Relaxed structures from a DFT study of Ni(tmeda)(C2H5)Cl adsorbed on Ni(111)

They can include metastable forms and reference structures, such as a clean host or a free molecule. Learned potentials proposed many of the starting structures, and made any amorphous part.

A slab (C8ClH21N2Ni101, net moment 64.3 μB), relaxed in rev-vdW-DF2 with the first 50 atoms held:
133
Lattice="12.3637 0 0 -6.1818 10.7072 0 0 0 25" pbc="T T F"
Ni 0 0 6
Ni 2.473 0 6
Ni 4.946 0 6
Ni 7.418 0 6
Ni 9.891 0 6
Ni -1.236 2.141 6
Ni 1.236 2.141 6
Ni 3.709 2.141 6
Ni 6.182 2.141 6
Ni 8.655 2.141 6
Ni -2.473 4.283 6
Ni 0 4.283 6
Ni 2.473 4.283 6
Ni 4.946 4.283 6
Ni 7.418 4.283 6
Ni -3.709 6.424 6
Ni -1.236 6.424 6
Ni 1.236 6.424 6
Ni 3.709 6.424 6
Ni 6.182 6.424 6
Ni -4.946 8.566 6
Ni -2.473 8.566 6
Ni 0 8.566 6
Ni 2.473 8.566 6
Ni 4.946 8.566 6
Ni 0 1.428 8.019
Ni 2.473 1.428 8.019
Ni 4.946 1.428 8.019
Ni 7.418 1.428 8.019
Ni 9.891 1.428 8.019
Ni -1.236 3.569 8.019
Ni 1.236 3.569 8.019
Ni 3.709 3.569 8.019
Ni 6.182 3.569 8.019
Ni 8.655 3.569 8.019
Ni -2.473 5.71 8.019
Ni 0 5.71 8.019
Ni 2.473 5.71 8.019
Ni 4.946 5.71 8.019
Ni 7.418 5.71 8.019
Ni -3.709 7.852 8.019
Ni -1.236 7.852 8.019
Ni 1.236 7.852 8.019
Ni 3.709 7.852 8.019
Ni 6.182 7.852 8.019
Ni -4.946 9.993 8.019
Ni -2.473 9.993 8.019
Ni 0 9.993 8.019
Ni 2.473 9.993 8.019
Ni 4.946 9.993 8.019
Ni 1.24 0.713 10.028
Ni 3.713 0.713 10.027
Ni 6.18 0.712 10.028
Ni 8.649 0.707 10.033
Ni 11.126 0.714 10.033
Ni 0 2.854 10.03
Ni 2.472 2.864 10.046
Ni 4.947 2.863 10.048
Ni 7.421 2.853 10.019
Ni 9.891 2.854 10.031
Ni -1.234 5 10.032
Ni 1.242 4.99 10.044
Ni 3.709 4.995 10.043
Ni 6.171 4.989 10.045
Ni 8.656 4.995 10.028
Ni -2.472 7.138 10.021
Ni 0 7.149 10.039
Ni 2.48 7.136 10.037
Ni 4.937 7.137 10.043
Ni 7.417 7.136 10.026
Ni -3.705 9.28 10.024
Ni -1.224 9.275 10.049
Ni 3.705 9.28 10.031
Ni 6.183 9.28 10.029
Ni 1.219 9.272 10.053
Ni 7.413 0.005 12.035
Ni 9.89 0.009 12.036
Ni 12.36 0.003 12.031
Ni 1.218 2.133 12.021
Ni 3.697 2.107 12.042
Ni 6.194 2.133 12.039
Ni 8.654 2.14 12.021
Ni 11.119 2.14 12.037
Ni -0.022 4.272 12.029
Ni 7.43 4.277 12.01
Ni 9.886 4.281 12.033
Ni -1.251 6.416 12.022
Ni 1.203 6.436 12
Ni 6.212 6.444 12.015
Ni 8.653 6.423 12.027
Ni -4.947 8.57 12.025
Ni -2.483 8.562 12.003
Ni 2.472 8.59 12.015
Ni 4.95 8.589 12.027
Ni -3.715 10.703 12.023
Ni 2.445 4.267 12.087
Ni 4.966 4.264 12.101
Ni 3.716 6.463 12.075
Ni -1.237 10.7 12.053
Ni -0.009 8.545 12.219
Ni 4.951 1.452 13.94
Cl 3.692 5.072 13.9
C -0.132 8.347 14.169
H 7.552 3.344 14.445
H -0.996 7.698 14.398
H -0.403 9.381 14.448
H -3.936 10.386 14.409
H 7.922 1.003 14.637
H 1.969 1.996 14.665
H 1.368 6.829 14.652
H 1.999 8.487 14.678
C 1.113 7.871 14.905
H -2.551 9.53 15.14
H 6.113 4.11 15.17
C 6.889 3.349 15.324
C -3.278 10.338 15.291
N 3.605 0.921 15.454
N 6.266 2.016 15.473
C 7.343 1.004 15.572
C 2.586 1.99 15.575
H 6.923 0.001 15.717
H 3.057 2.975 15.666
H 0.951 7.907 16.002
H 7.485 3.595 16.224
H -3.897 10.122 16.184
H 8.014 1.245 16.42
H 1.94 1.801 16.456
C 4.448 0.859 16.672
C 5.431 2.011 16.7
H 4.894 2.97 16.738
H -1.2 10.603 16.655
H 3.815 0.87 17.582
H 6.069 1.954 17.602

A slab (C8ClH21N2Ni101, net moment 64.3 μB), relaxed in rev-vdW-DF2 with the first 50 atoms held:
133
Lattice="12.3637 0 0 -6.1818 10.7072 0 0 0 25" pbc="T T F"
Ni 0 0 6
Ni 2.473 0 6
Ni 4.946 0 6
Ni 7.418 0 6
Ni 9.891 0 6
Ni -1.236 2.141 6
Ni 1.236 2.141 6
Ni 3.709 2.141 6
Ni 6.182 2.141 6
Ni 8.655 2.141 6
Ni -2.473 4.283 6
Ni 0 4.283 6
Ni 2.473 4.283 6
Ni 4.946 4.283 6
Ni 7.418 4.283 6
Ni -3.709 6.424 6
Ni -1.236 6.424 6
Ni 1.236 6.424 6
Ni 3.709 6.424 6
Ni 6.182 6.424 6
Ni -4.946 8.566 6
Ni -2.473 8.566 6
Ni 0 8.566 6
Ni 2.473 8.566 6
Ni 4.946 8.566 6
Ni 0 1.428 8.019
Ni 2.473 1.428 8.019
Ni 4.946 1.428 8.019
Ni 7.418 1.428 8.019
Ni 9.891 1.428 8.019
Ni -1.236 3.569 8.019
Ni 1.236 3.569 8.019
Ni 3.709 3.569 8.019
Ni 6.182 3.569 8.019
Ni 8.655 3.569 8.019
Ni -2.473 5.71 8.019
Ni 0 5.71 8.019
Ni 2.473 5.71 8.019
Ni 4.946 5.71 8.019
Ni 7.418 5.71 8.019
Ni -3.709 7.852 8.019
Ni -1.236 7.852 8.019
Ni 1.236 7.852 8.019
Ni 3.709 7.852 8.019
Ni 6.182 7.852 8.019
Ni -4.946 9.993 8.019
Ni -2.473 9.993 8.019
Ni 0 9.993 8.019
Ni 2.473 9.993 8.019
Ni 4.946 9.993 8.019
Ni 1.236 0.714 10.028
Ni 3.716 0.71 10.039
Ni 6.181 0.71 10.04
Ni 8.647 0.707 10.038
Ni 11.125 0.714 10.03
Ni 2.483 2.845 10.046
Ni 4.946 2.848 10.034
Ni 7.407 2.846 10.05
Ni -0.001 2.854 10.028
Ni 9.89 2.853 10.027
Ni -1.233 4.999 10.028
Ni 1.232 4.993 10.019
Ni 3.708 4.993 10.027
Ni 6.185 4.995 10.03
Ni 8.659 4.995 10.029
Ni -2.469 7.139 10.026
Ni 2.474 7.14 10.021
Ni 4.948 7.138 10.032
Ni 7.421 7.137 10.032
Ni -0.002 7.159 10.05
Ni -3.706 9.279 10.027
Ni 3.709 9.28 10.028
Ni 6.183 9.281 10.032
Ni -1.223 9.283 10.077
Ni 1.221 9.269 10.064
Ni 9.902 0.003 12.027
Ni 12.351 0 12.035
Ni 1.212 2.141 12.027
Ni 8.678 2.145 12.02
Ni 11.125 2.142 12.033
Ni -2.473 4.282 12.031
Ni -0.006 4.274 12.027
Ni 2.459 4.294 12.021
Ni 4.945 4.322 12.01
Ni 7.432 4.305 12.027
Ni -1.253 6.399 12.02
Ni 1.257 6.396 11.988
Ni 3.715 6.429 12.026
Ni 6.183 6.432 12.035
Ni 8.646 6.421 12.032
Ni -2.518 8.552 12.018
Ni 2.506 8.561 12.017
Ni 4.95 8.567 12.034
Ni 7.404 8.561 12.035
Ni -3.754 10.691 12.015
Ni 3.657 2.167 12.055
Ni 6.23 2.178 12.06
Ni -1.271 10.663 12.065
Ni 1.273 10.699 12.058
Ni 0.023 8.563 12.248
H -0.393 7.465 13.463
Cl 4.965 1.601 13.862
Ni 0.082 10.241 14.105
C 0.003 8.285 14.276
H 9.278 0.033 14.628
H 8.043 2.057 14.56
H 2.046 7.528 14.567
H -0.943 8.36 14.837
H 0.769 6.446 15.148
C 1.06 7.509 15.058
H -3.575 10.088 15.543
C 7.641 1.816 15.556
C 2.645 10.471 15.594
N 7.463 0.346 15.671
H 3.259 1.022 15.735
H 6.691 2.345 15.677
H 2.605 9.382 15.67
H 1.174 7.897 16.082
C 3.189 0.035 16.207
H 8.355 2.163 16.328
H 9.458 0.166 16.41
N -1.658 10.175 16.404
H -2.417 8.214 16.454
H 5.216 1.394 16.791
C 6.88 0.027 17.004
C 5.401 0.37 17.149
C -1.785 8.877 17.063
H 2.642 0.14 17.169
H -0.809 8.393 17.189
H 0.856 9.662 17.186
H 7.455 0.572 17.78
H -2.256 8.978 18.065
H 5.15 0.366 18.235

A slab (C8ClH21N2Ni101, net moment 64.4 μB), relaxed in rev-vdW-DF2 with the first 50 atoms held:
133
Lattice="12.3637 0 0 -6.1818 10.7072 0 0 0 25" pbc="T T F"
Ni 0 0 6
Ni 2.473 0 6
Ni 4.946 0 6
Ni 7.418 0 6
Ni 9.891 0 6
Ni -1.236 2.141 6
Ni 1.236 2.141 6
Ni 3.709 2.141 6
Ni 6.182 2.141 6
Ni 8.655 2.141 6
Ni -2.473 4.283 6
Ni 0 4.283 6
Ni 2.473 4.283 6
Ni 4.946 4.283 6
Ni 7.418 4.283 6
Ni -3.709 6.424 6
Ni -1.236 6.424 6
Ni 1.236 6.424 6
Ni 3.709 6.424 6
Ni 6.182 6.424 6
Ni -4.946 8.566 6
Ni -2.473 8.566 6
Ni 0 8.566 6
Ni 2.473 8.566 6
Ni 4.946 8.566 6
Ni 0 1.428 8.019
Ni 2.473 1.428 8.019
Ni 4.946 1.428 8.019
Ni 7.418 1.428 8.019
Ni 9.891 1.428 8.019
Ni -1.236 3.569 8.019
Ni 1.236 3.569 8.019
Ni 3.709 3.569 8.019
Ni 6.182 3.569 8.019
Ni 8.655 3.569 8.019
Ni -2.473 5.71 8.019
Ni 0 5.71 8.019
Ni 2.473 5.71 8.019
Ni 4.946 5.71 8.019
Ni 7.418 5.71 8.019
Ni -3.709 7.852 8.019
Ni -1.236 7.852 8.019
Ni 1.236 7.852 8.019
Ni 3.709 7.852 8.019
Ni 6.182 7.852 8.019
Ni -4.946 9.993 8.019
Ni -2.473 9.993 8.019
Ni 0 9.993 8.019
Ni 2.473 9.993 8.019
Ni 4.946 9.993 8.019
Ni 1.233 0.711 10.028
Ni 3.708 0.711 10.03
Ni 6.184 0.709 10.027
Ni 8.659 0.717 10.031
Ni 11.127 0.718 10.032
Ni 2.47 2.852 10.028
Ni 4.946 2.853 10.028
Ni 7.422 2.855 10.029
Ni -1.238 4.995 10.039
Ni 1.23 4.998 10.031
Ni 3.707 5.002 10.021
Ni 6.186 4.998 10.018
Ni -0.004 7.135 10.029
Ni 2.457 7.134 10.049
Ni 4.945 7.143 10.018
Ni -3.711 9.278 10.028
Ni -1.242 9.275 10.026
Ni 1.238 9.28 10.025
Ni 3.71 9.282 10.028
Ni 6.183 9.275 10.03
Ni -0.002 2.867 10.051
Ni 9.892 2.871 10.052
Ni 8.661 5.006 10.079
Ni -2.489 7.128 10.065
Ni 7.442 7.127 10.06
Ni 2.47 0.003 12.032
Ni 4.941 0.009 12.029
Ni 7.42 0.011 12.032
Ni 9.888 0 12.035
Ni 1.244 2.113 12.025
Ni 3.71 2.133 12.032
Ni 6.171 2.127 12.021
Ni 8.655 2.134 12.03
Ni 11.118 2.118 12.035
Ni 2.505 4.262 12.002
Ni 4.932 4.277 12.009
Ni 7.39 4.255 12.012
Ni 3.722 6.432 12.021
Ni 6.152 6.441 11.987
Ni -1.267 6.479 12.011
Ni -4.954 8.584 12.023
Ni -2.48 8.597 12.031
Ni 0.002 8.606 12.005
Ni 2.479 8.586 12.025
Ni 4.939 8.575 12.029
Ni 6.179 10.703 12.034
Ni 0.005 4.223 12.06
Ni -2.466 4.27 12.114
Ni 1.266 6.455 12.059
Ni -3.698 6.421 12.269
H 7.791 6.728 13.828
H 6.731 4.628 13.869
Cl 0.335 5.478 13.901
Ni -2.018 5.66 14.149
C 8.413 5.942 14.395
H -0.048 8.643 14.43
H -2.371 9.206 14.624
H 8.051 3.779 14.701
C 7.514 4.735 14.664
H -3.758 6.511 15.321
H -1.509 2.68 15.351
H 0.033 3.557 15.482
C -0.096 8.238 15.456
H 6.929 4.846 15.596
H 0.695 7.487 15.558
C -2.408 8.744 15.624
N -1.423 7.658 15.694
H -3.425 8.364 15.79
C -0.92 3.361 15.983
N -1.675 4.62 16.181
H 0.102 9.067 16.166
H -2.196 9.53 16.379
H 8.959 3.451 16.5
H 0.144 5.627 16.492
H -0.722 2.873 16.957
C 9.495 4.276 16.978
C -0.853 5.586 16.952
C -1.466 6.98 16.997
H 8.813 5.129 17.068
H -2.517 6.921 17.319
H -0.938 7.58 17.77
H 9.8 3.953 17.992
H -0.721 5.21 17.987

A slab (C8ClH21N2Ni101, net moment 63.1 μB), relaxed in rev-vdW-DF2 with the first 50 atoms held:
133
Lattice="12.3637 0 0 -6.1818 10.7072 0 0 0 25" pbc="T T F"
Ni 0 0 6
Ni 2.473 0 6
Ni 4.946 0 6
Ni 7.418 0 6
Ni 9.891 0 6
Ni -1.236 2.141 6
Ni 1.236 2.141 6
Ni 3.709 2.141 6
Ni 6.182 2.141 6
Ni 8.655 2.141 6
Ni -2.473 4.283 6
Ni 0 4.283 6
Ni 2.473 4.283 6
Ni 4.946 4.283 6
Ni 7.418 4.283 6
Ni -3.709 6.424 6
Ni -1.236 6.424 6
Ni 1.236 6.424 6
Ni 3.709 6.424 6
Ni 6.182 6.424 6
Ni -4.946 8.566 6
Ni -2.473 8.566 6
Ni 0 8.566 6
Ni 2.473 8.566 6
Ni 4.946 8.566 6
Ni 0 1.428 8.019
Ni 2.473 1.428 8.019
Ni 4.946 1.428 8.019
Ni 7.418 1.428 8.019
Ni 9.891 1.428 8.019
Ni -1.236 3.569 8.019
Ni 1.236 3.569 8.019
Ni 3.709 3.569 8.019
Ni 6.182 3.569 8.019
Ni 8.655 3.569 8.019
Ni -2.473 5.71 8.019
Ni 0 5.71 8.019
Ni 2.473 5.71 8.019
Ni 4.946 5.71 8.019
Ni 7.418 5.71 8.019
Ni -3.709 7.852 8.019
Ni -1.236 7.852 8.019
Ni 1.236 7.852 8.019
Ni 3.709 7.852 8.019
Ni 6.182 7.852 8.019
Ni -4.946 9.993 8.019
Ni -2.473 9.993 8.019
Ni 0 9.993 8.019
Ni 2.473 9.993 8.019
Ni 4.946 9.993 8.019
Ni 1.236 0.712 10.024
Ni 3.711 0.71 10.021
Ni 6.183 0.711 10.028
Ni 8.651 0.709 10.034
Ni 11.127 0.714 10.03
Ni 2.471 2.853 10.027
Ni 4.947 2.854 10.033
Ni 7.421 2.855 10.032
Ni 9.89 2.853 10.03
Ni -1.237 4.995 10.027
Ni 1.232 5 10.032
Ni 3.711 5 10.027
Ni 6.184 4.997 10.028
Ni 8.656 5.002 10.029
Ni -0.003 7.139 10.034
Ni 2.461 7.136 10.048
Ni 4.946 7.144 10.026
Ni 7.418 7.142 10.025
Ni -2.475 7.156 10.048
Ni 3.705 9.28 10.029
Ni 6.186 9.283 10.029
Ni -0.003 2.87 10.054
Ni -3.689 9.268 10.062
Ni -1.247 9.267 10.068
Ni 1.218 9.272 10.053
Ni 2.443 0.026 12.024
Ni 4.973 0.04 12.027
Ni 7.417 0.006 12.036
Ni 9.888 0.005 12.035
Ni 12.353 0.005 12.026
Ni 1.234 2.133 12.022
Ni 8.647 2.136 12.037
Ni 11.113 2.131 12.031
Ni 3.714 2.157 12.026
Ni 6.189 2.154 12.031
Ni 2.509 4.267 12.003
Ni 4.955 4.287 12.032
Ni 7.41 4.284 12.033
Ni 9.86 4.26 12.018
Ni -1.298 6.417 11.986
Ni 3.736 6.434 12.023
Ni 6.176 6.423 12.022
Ni 8.634 6.416 12.021
Ni 2.484 8.588 12.029
Ni 4.941 8.573 12.031
Ni 7.388 8.569 12.017
Ni -0.009 4.253 12.072
Ni 1.287 6.454 12.056
Ni -0.003 8.568 12.09
Ni -2.5 8.55 12.375
H -2.476 10.198 12.905
Cl 0.42 5.566 13.921
Ni -1.161 7.342 14.165
C -2.686 8.402 14.262
H 8.184 6.813 14.515
H -4.803 8.475 14.658
H -2.471 9.385 14.71
C -3.935 7.822 14.878
H -1.589 3.288 15.088
H 1.032 9.109 15.086
H 8.545 4.184 15.344
H 1.621 7.439 15.283
C 1.052 8.243 15.762
H -0.223 4.022 15.944
C -1.299 3.826 16.004
H -3.85 7.79 15.983
N -0.344 7.799 16.035
N -2.07 5.065 16.108
H -0.964 9.819 16.108
C 8.883 4.71 16.249
H 8.268 5.608 16.379
H 0.442 5.912 16.525
H 1.546 8.527 16.71
C -1.012 8.921 16.734
H -1.487 3.165 16.88
C -0.286 6.616 16.95
H -2.062 8.687 16.941
H 8.713 4.042 17.124
C -1.613 5.905 17.211
H -2.4 6.643 17.427
H -0.492 9.125 17.689
H 0.126 6.963 17.918
H -1.487 5.307 18.145

A slab (C8ClH21N2Ni101, net moment 64.4 μB), relaxed in rev-vdW-DF2 with the first 50 atoms held:
133
Lattice="12.3637 0 0 -6.1818 10.7072 0 0 0 25" pbc="T T F"
Ni 0 0 6
Ni 2.473 0 6
Ni 4.946 0 6
Ni 7.418 0 6
Ni 9.891 0 6
Ni -1.236 2.141 6
Ni 1.236 2.141 6
Ni 3.709 2.141 6
Ni 6.182 2.141 6
Ni 8.655 2.141 6
Ni -2.473 4.283 6
Ni 0 4.283 6
Ni 2.473 4.283 6
Ni 4.946 4.283 6
Ni 7.418 4.283 6
Ni -3.709 6.424 6
Ni -1.236 6.424 6
Ni 1.236 6.424 6
Ni 3.709 6.424 6
Ni 6.182 6.424 6
Ni -4.946 8.566 6
Ni -2.473 8.566 6
Ni 0 8.566 6
Ni 2.473 8.566 6
Ni 4.946 8.566 6
Ni 0 1.428 8.019
Ni 2.473 1.428 8.019
Ni 4.946 1.428 8.019
Ni 7.418 1.428 8.019
Ni 9.891 1.428 8.019
Ni -1.236 3.569 8.019
Ni 1.236 3.569 8.019
Ni 3.709 3.569 8.019
Ni 6.182 3.569 8.019
Ni 8.655 3.569 8.019
Ni -2.473 5.71 8.019
Ni 0 5.71 8.019
Ni 2.473 5.71 8.019
Ni 4.946 5.71 8.019
Ni 7.418 5.71 8.019
Ni -3.709 7.852 8.019
Ni -1.236 7.852 8.019
Ni 1.236 7.852 8.019
Ni 3.709 7.852 8.019
Ni 6.182 7.852 8.019
Ni -4.946 9.993 8.019
Ni -2.473 9.993 8.019
Ni 0 9.993 8.019
Ni 2.473 9.993 8.019
Ni 4.946 9.993 8.019
Ni 1.239 0.711 10.027
Ni 3.709 0.711 10.025
Ni 6.181 0.706 10.03
Ni 8.658 0.715 10.029
Ni 11.125 0.714 10.027
Ni 0 2.853 10.02
Ni 4.946 2.853 10.021
Ni 7.42 2.853 10.022
Ni -1.248 4.983 10.044
Ni 6.179 5 10.015
Ni -2.48 7.144 10.032
Ni -0.001 7.132 10.012
Ni 2.477 7.141 10.016
Ni 4.947 7.138 10.025
Ni 7.423 7.137 10.033
Ni -3.703 9.271 10.048
Ni 1.235 9.278 10.025
Ni 3.713 9.281 10.028
Ni 6.191 9.274 10.039
Ni 2.473 2.876 10.071
Ni 9.891 2.878 10.063
Ni 1.253 4.986 10.058
Ni 3.689 4.989 10.067
Ni 8.666 4.993 10.05
Ni -1.256 9.266 10.062
Ni 2.469 0.019 12.015
Ni 4.952 0.01 12.029
Ni 12.356 0.002 12.032
Ni 1.228 2.133 12.016
Ni 3.719 2.133 12.013
Ni 6.178 2.133 12.026
Ni 8.639 2.119 12.014
Ni 11.135 2.124 12.014
Ni 0.008 4.264 12
Ni 4.95 4.274 12.003
Ni 7.379 4.275 11.998
Ni -1.193 6.425 11.977
Ni 1.26 6.444 11.987
Ni 3.711 6.445 12.016
Ni 6.165 6.424 12.015
Ni 8.626 6.402 12.035
Ni 0.023 8.568 12.01
Ni 2.48 8.574 12.027
Ni 4.939 8.569 12.033
Ni 7.395 8.569 12.04
Ni 1.236 10.704 12.031
Ni 3.707 10.704 12.03
Ni -2.478 4.302 12.248
Ni -2.467 8.569 12.15
Ni 2.482 4.288 12.322
H 9.36 3.339 13.723
H 0.13 4.932 13.934
Ni -2.36 6.134 13.99
H 0.386 7.712 14.334
Cl -3.079 8.263 14.323
H 4.667 3.784 14.439
C 9.575 4.255 14.387
N 2.605 4.269 14.542
H 7.42 4.584 14.561
H 4.312 5.531 14.607
H 2.959 2.192 14.664
H 1.241 2.634 14.679
H 2.103 6.28 14.756
C 4.013 4.523 14.93
C 2.235 2.926 15.045
H -1.948 3.9 15.002
C 0.293 5.108 15.024
C 8.302 4.474 15.214
C 1.789 5.327 15.208
N -0.625 6.205 15.438
C -0.005 7.543 15.351
H -0.028 4.196 15.544
H -0.77 8.303 15.551
H 8.351 5.378 15.848
H 8.127 3.613 15.887
H 4.129 4.437 16.029
H 0.818 7.657 16.081
H 2.249 2.912 16.154
H 2.059 5.349 16.285
C -1.115 6.001 16.814
H -1.623 5.031 16.893
H -1.831 6.799 17.058
H -0.288 6.034 17.549
